Simulation summary

## the gas-phase reaction GeCl3(NSi2H6) → GeCl3 + NSi2H6, NSi2H6: disilylamido
a collision-limit estimate on r²SCAN-D4//PBE0-D3(BJ) results
remark: not checked against measurements
log₁₀ of the upper-bound high-pressure-limit rate coefficient in s⁻¹ at 200 °C: -17.3
log₁₀ of the upper-bound high-pressure-limit rate coefficient in s⁻¹ at 300 °C: -10.8
log₁₀ of the upper-bound high-pressure-limit rate coefficient in s⁻¹ at 400 °C: -6.2

## Ge-Si bond rupture by the HF2⁻ anion in aqueous media for the native-oxide-capped SiGe cluster model Ge(OSiH3)(SiH3)2-SiH3, 3 additional explicit waters, etchant concentration 1 mol/L, direct mechanism with no adduct formation, alternative to the lowest-energy path located
r²SCAN-D4/SMD//B3LYP-D4 results
remark: this method missed its lab check; ωB97M-V's barriers for Ge and SiGe are far above those from measured etch rates
Gibbs free energy of activation ΔG‡ at 25 °C for the greatest climb from the reactants or any previously reached minimum: 145.8 kJ/mol

## polar orthorhombic (Pca21) ZrO2 with Si on 12.5% of the cation sites, with the dopants filling adjacent cation planes in turn, normal to the polar phase's a axis, stress-free, Zr28Si4O64 cell, single domain, axis 1 the long one and 3 along the polarization as counted from fluorite
r2SCAN results
remark: not checked against measurements
stiffness tensor element c11: 315 GPa
stiffness tensor element c22: 367 GPa
stiffness tensor element c33: 371 GPa
stiffness tensor element c23: 140 GPa
stiffness tensor element c13: 108 GPa
stiffness tensor element c12: 138 GPa

## wurtzite AlN doped with 8.33% Y on the cation sites, (0001) film, biaxial strain ε = +2%, one quasi-random cation arrangement in an Al44Y4N48 cell
r2SCAN results
remark: the same calculation in HSE06 missed its lab check
theoretical VBM–CBM gap (counting any defect levels): 4.0 eV

## gas-phase reaction TaCl4(NHtBu) → TaCl4 + NHtBu
PBE0-D3(BJ) results
r(Ta-N), leaving ligand, reactant geometry: 1.917 Å
total Wiberg-Mayer bond order to the leaving ligand: 1.22
relaxed force constant of the bond that breaks: 378 N/m
q_Bader(LG), reactant (LG = leaving group): -0.35 e
electronic dissociation energy to frozen fragments: 439 kJ/mol

## a free-standing (001) film of 6 cation layers cut from monoclinic (P21/c) HfO2, with 1 × (O replaced by 2 Cl) on each face per 26 Å² cell
LDA on r²SCAN+rVV10 geometries results
remark: not checked against measurements
specific surface energy (mean of both faces, relative to the crystal and free HCl and H2O at 0 K): 0.7 J/m²
energy with respect to the bulk monoclinic (P21/c) phase and isolated HCl and H2O molecules at 0 K: 200.9 meV per cation
energy of the exchange reaction between the bare film and HCl, evolving H2O, per O replaced by 2 Cl (negative if exothermic): -2.066 eV
magnitude of the vacuum potential step across the slab: 0.00 eV

## OH-terminated α-cristobalite SiO2(101) bearing 4.9 single Si–OH groups per square nanometer, O atom (in C2H6GaO3; bonded to H and O; accepting 2 H bonds from O, donating an H bond to O) of the adsorbed product of the step O-GaMe2* + O3 → O-GaMe(CH2-OOOH)* (earlier: GaMe3 binds at O-H and loses Me as CH4), adsorbed at a surface density of 0.61 × 10¹⁴ per cm²
r²SCAN ΔSCF on r²SCAN+rVV10 geometries results
remark: not checked against measurements; the product may have lower forms
O 1s XPS chemical shift referenced to the O-bonded O atom of gas-phase O3: -3.01 eV
oxygen 1s binding energy shift excluding final-state relaxation (measured from O bonded to one neighbouring O in O3 vapour): -1.24 eV
final-state effect on the oxygen 1s core-level shift from oxygen bonded to another O atom in an isolated O3 molecule: -1.77 eV

## corundum (alumina), N interstitial (N_i)
r²SCAN with HSE06 band edges results
remark: a lower state may be missing; the guest may have taken a host atom's site; the host's gap may be too narrow
(-1/-3) charge transition level above the VBM: 5.13 eV
(-1/-3) charge transition level below the CBM: 2.98 eV

## amorphous indium-gallium oxide (1:5 In:Ga), Ga atom (with a share of the trapped electrons; neighbours O at 1.84, 1.87 and 1.93 Å; nearest metal Ga at 2.43 Å; 4.58 Å from the defect) at an O vacancy holding one H (charge -1; as H on metal; the missing O was bonded to 3 Ga; nearest metals Ga at 1.9 Å, Ga at 2.0 Å, Ga at 2.6 Å, Ga at 3.2 Å and Ga at 3.4 Å)
r²SCAN ΔSCF results
remark: not checked against measurements; a learned potential made the glass; metals trap two of the electrons, and in HSE06 such forms are almost never as stable as charge +1; without the cell's charged background, about 0.2 eV higher per unit of positive charge
ΔEB(Ga 2p) with respect to the pristine-film Ga average: -0.30 eV

## Pt in place of one Ni atom in the top plane of the Ni-terminated δ-Ni2Si(100) surface, axes b < a < c
BEEF-vdW on rescaled rev-vdW-DF2 geometries results
remark: the same calculation in rev-vdW-DF2 missed its lab check on pure metals; the clean slab may be magnetic; run without spin, though it may be magnetic
substitution energy of Pt for Ni relative to solid Pt and ferromagnetic bulk Ni: -0.36 eV

## bare Au(111) substrate, ordered monolayer of the phosphonic acid C8H19O3P (R-PO(OH)2 → RPO3* + H2, R = octyl), grafting density 4.58 molecules/nm², 1 per simulation cell
optB88-vdW on rev-vdW-DF2 geometries results
remark: this kind of calculation missed its lab check; such changes were mostly too negative; noisy by about 0.05 eV; without the herringbone reconstruction
ΔΦ: 0.04 eV

## intermediate in the aqueous oxidation of the Si-Si bond of SiH2(OH)-Si(OH)3 (a cluster model of silicon) by peracetic acid, 3 further explicit waters, etchant at 1 mol/L, multistep oxidation; at this point: with the bond whole
B3LYP-D4/C-PCM results
length of the Si–Si bond to the leaving group: 2.380 Å

## gas-phase reaction Ir(MeCp)(CO)2 + NH3 → Ir(NH2)(CO)2 + MeCpH
ωB97M-V//PBE0-D3(BJ) results
remark: not checked against measurements
reaction enthalpy at 298 K: 165.2 kJ/mol
ΔG_rxn at 298 K and 1 bar: 157 kJ/mol
ΔG_rxn at 500 K and 1 bar: 150 kJ/mol
ΔG_rxn at 700 K and 1 bar: 143 kJ/mol

## amorphous In-Ga-Zn oxide (In:Ga:Zn = 4:2:3), O atom (bonded to 2 In and 1 Ga; 3.72 Å from the defect) at interstitial H (charge +1; as a hydroxyl; nearest metals Zn at 2.3 Å, In at 2.4 Å, Ga at 2.5 Å, Zn at 2.7 Å and In at 3.0 Å)
HSE06 on r²SCAN geometries results
remark: such values missed their lab check; a learned potential made the glass; includes a lasting rearrangement of the glass
¹⁷O quadrupole coupling C_Q (eQV_zz/h): 4.28 MHz

## an isolated pair of neutral I and Tl atoms, lowest electronic state found, relative to the separate atoms
scalar-relativistic PBE0 results
remark: not checked against measurements
interatomic potential energy U(r) at r = 0.4 Å: 9113.2 eV
interatomic potential energy U(r) at r = 0.45 Å: 6400.9 eV
interatomic potential energy U(r) at r = 0.5 Å: 4655.8 eV
interatomic potential energy U(r) at r = 0.6 Å: 2621.3 eV
interatomic potential energy U(r) at r = 0.7 Å: 1527.1 eV
interatomic potential energy U(r) at r = 0.8 Å: 930.2 eV

## gas-phase dissociative ionization e⁻ + Zr(NEt2)4 → Zr(NEt2)3 + NEt2⁺ (rearranged) + 2 e⁻
B2GP-PLYP-D3(BJ)//ωB97X-D3(BJ) results
remark: not checked against measurements
Eth (thermochemical, 0 K): 8.99 eV

## Ge (Fd-3m) with As on 3.12% of the Ge sites (1.4×10²¹ cm⁻³), periodic array of neutral dopants, at the undoped r2SCAN lattice, no spin-orbit coupling, conduction band edge taken at L
LAK on r²SCAN geometries results
remark: not checked against measurements; the sampled k-points may miss some valleys
εF − εc for the undoped host with a jellium background at matched electron concentration: 0.483 eV

## single C-for-Al substitution 4.9 Å under the mixed Al–Sc termination of Al3Sc(111), C does not stay on-site when relaxed
rev-vdW-DF2 results
z(C) − z(top atoms of clean surface): -3.63 Å
shift of C from its lattice site: 2.19 Å
C–Al nearest-neighbour distance: 1.99 Å
C–Sc nearest-neighbour distance: 2.13 Å
C Bader charge: -2.61 e
maximum relaxation distance of any host atom: 0.19 Å

## gaseous Ru(EtCp)Et(CO)2
PBE0-D3(BJ) results
magnitude of the dipole moment: 3.51 D
highest occupied molecular orbital eigenvalue, ε_HOMO: -6.47 eV
theoretical HOMO/LUMO gap, ΔEH-L: 5.83 eV
zero-point vibrational energy: 589.0 kJ/mol
standard absolute molar entropy, 298 K: 516 J/(mol K)
harmonic ν̃ of the most intense IR band: 2058 cm⁻¹

## gas-phase reaction Si(OCH3)3(CH2CH2CH3) + Si(OH)2(OSiH3)2 → Si(OCH3)2(CH2CH2CH3)(OSi(OH)(OSiH3)2) + CH3OH, second reactant: a molecular model of a geminal silanol; surface modeled: silica
ωB97X-D3(BJ) results
change in entropy from reactants to products at 298 K and 1 bar: -53.4 J/(mol K)
zero-point energy correction to the reaction enthalpy: 3.2 kJ/mol

## gaseous Ir(dmae)3, dmae: 2-dimethylaminoethoxo
PBE0-D3(BJ) results
magnitude of the dipole moment: 7.25 D
highest occupied molecular orbital eigenvalue, ε_HOMO: -4.50 eV
theoretical HOMO/LUMO gap, ΔEH-L: 4.06 eV
zero-point vibrational energy: 1155.7 kJ/mol
standard absolute molar entropy, 298 K: 594 J/(mol K)
harmonic ν̃ of the most intense IR band: 3031 cm⁻¹

## clean C54-TiSi2(001) surface, HfCl4 adsorbed on a full inhibitor layer of pyridine (bound by pyridine → C5H4N* + H*; 3.8 per nm²), less one molecule per cell,, lateral cell area: 1.57 nm²
transition-state theory on rev-vdW-DF2//r²SCAN+rVV10 results
remark: not checked against measurements; the slab has a lower form; with estimated vibrations
Arrhenius Ea for molecular desorption at 250 °C: 0.72 eV
log10 of the molecular desorption rate constant in s⁻¹ at 150 °C: 9.0
log10 of the molecular desorption rate constant in s⁻¹ at 250 °C: 10.7
log10 of the molecular desorption rate constant in s⁻¹ at 350 °C: 11.8

## layered hexagonal (held flat) Al0.75Sc0.25N with Ge on 18.8% of the cation sites and compensating vacancies on 6.25% of the cation sites, stress-free, one quasi-random Al24Sc12Ge9N48 cell
r²SCAN+rVV10 results
remark: not checked against measurements
energy relative to the wurtzite phase: 156.9 meV per formula unit

## amorphous 1:4:1 indium-gallium-zinc oxide, O atom (bonded to 1 In, 1 Ga and 1 Zn; 2.86 Å from the defect) at an O vacancy (charge 0; the missing O was bonded to 3 Ga; nearest metals Ga at 1.4 Å, Ga at 1.6 Å, Ga at 2.1 Å, Ga at 2.8 Å and Ga at 3.4 Å)
r2SCAN results
remark: such values missed their lab check; a learned potential made the glass
¹⁷O quadrupole coupling C_Q (eQV_zz/h): 4.05 MHz
electric-field-gradient (EFG) asymmetry η: 0.40

## adsorbed MoOCl3 on Mo(110)
optB88-vdW//rev-vdW-DF2 results
remark: the same calculation in rev-vdW-DF2 missed its lab check on binding energies; some starts fell apart, so it may be short-lived
G_ads (harmonic), 10 Pa, 200 °C: -3.75 eV
G_ads (harmonic), 10 Pa, 300 °C: -3.44 eV
G_ads (harmonic), 10 Pa, 400 °C: -3.14 eV

## amorphous gallium-zinc oxide (1:1 Ga:Zn), Zn atom (neighbours O at 1.94, 1.95 and 1.96 Å; nearest metal Ga at 2.71 Å; 2.39 Å from the defect) at an O vacancy holding two H (charge +1; as H2; the missing O was bonded to 2 Ga and 2 Zn; nearest metals Ga at 1.9 Å, Zn at 2.4 Å, Zn at 3.0 Å, Zn at 3.0 Å and Ga at 3.1 Å)
HSE06 on r²SCAN geometries results
remark: not checked against measurements; a learned potential made the glass; the isotropic part lacks core polarization; this form is never the stable one in HSE06
isotropic ⁶⁷Zn hyperfine coupling constant: 131 MHz
principal value of A(⁶⁷Zn) with the smallest magnitude: 123 MHz
⁶⁷Zn hyperfine principal value (intermediate in magnitude): 125 MHz
principal ⁶⁷Zn hyperfine coupling constant of largest magnitude: 144 MHz

## Bi adatom on free-standing tetravacancy graphene (missing one C and its 3 nearest neighbours), at the transition state for crossing the sheet
r²SCAN+rVV10 results
magnitude of z relative to the sheet midplane: 0.02 Å
Bader charge on the Bi atom: 1.02 e
atomic moment of bismuth by Hirshfeld analysis: 0.21 Bohr magnetons
net spin moment: 3 Bohr magnetons
closest Bi–C distance: 2.12 Å
energy cost of deforming the sheet: 4.19 eV

## amorphous InGaZnO4 with 6.9 OH per nm², etch step *In + *OH + HF(g) + NH3(g) → *In-F + H2O(g) + NH3(g) (HF turning OH into H2O, with NH3 as the proton's relay, with its F going to In), 1.16 nm² cell
rev-vdW-DF2//r²SCAN+rVV10 results
remark: not checked against measurements; a barrierless path may exist; a higher saddle may lie on the way; one patch of a glass that a learned potential made; the saddle covers only a later part of the step; the surface is metastable, as it has a lower form
activation energy referenced to the starting configuration of the path: 0.05 eV
saddle-point energy relative to the separated reactants: -1.56 eV

## gaseous AlMe3(C2H4)
PBE0-D3(BJ) results
magnitude of the dipole moment: 2.22 D
highest occupied molecular orbital eigenvalue, ε_HOMO: -7.18 eV
theoretical HOMO/LUMO gap, ΔEH-L: 6.14 eV
zero-point vibrational energy: 419.4 kJ/mol
standard absolute molar entropy, 298 K: 434 J/(mol K)
harmonic ν̃ of the most intense IR band: 743 cm⁻¹

## amorphous WO3 with 4.1 OH/nm² (model of the native oxide on W), reaction HfCp(OMe)3 → Hf(C5H5)(OMe)2* + OMe* (HfCp(OMe)3 = (cyclopentadienyl)trimethoxohafnium), lateral cell area: 1.46 nm²
optB88-vdW//r²SCAN+rVV10 results
remark: r2SCAN+rVV10 missed its lab check on barriers; a lower path may exist; one patch of a glass that a learned potential made; other bonds change too
ΔE‡ relative to the separated reactants: -1.59 eV

## gaseous ZnCl(StBu), name: (tert-butanethiolato)chlorozinc
ωB97M-V//ωB97X-D3(BJ) results
contribution of zinc 4s atomic orbitals to the molecular orbital holding the excess electron in the relaxed anion: 50 %
contribution of sulfur 3p atomic orbitals to the molecular orbital holding the excess electron in the relaxed anion: 14 %
contribution of chlorine 3p atomic orbitals to the molecular orbital holding the excess electron in the relaxed anion: 8 %
proportion of the added electron's orbital lying outside the occupied shells of the free atoms at the optimized anion geometry: 21 %
r.m.s. radius of the attached electron's orbital in the geometry-optimised anion: 2.2 Å

## SiH2Cl2 on Si-terminated NiSi2(111)
detailed balance with unit sticking on rev-vdW-DF2 results
remark: this method missed its lab check on binding energies
log10 k_des (s⁻¹) at 200 °C: 12.5
log10 k_des (s⁻¹) at 300 °C: 12.9
log10 k_des (s⁻¹) at 400 °C: 13.2